DFT results

Calculations on aluminum incorporated on the gallium sublattice (AlGa) in hexagonal indium copper gallium oxide (InCuGa2O4) in P-6m2 (1 in 8) with MACE-MPA-0 (machine-learned potential) yield a substitution energy of -2.72 eV.
With HSE06, we obtain for the (110) surface of tetragonal tin titanium oxide (SnTiO4) in I41md (9.5 Å film) a theoretical band gap of 3.86 eV.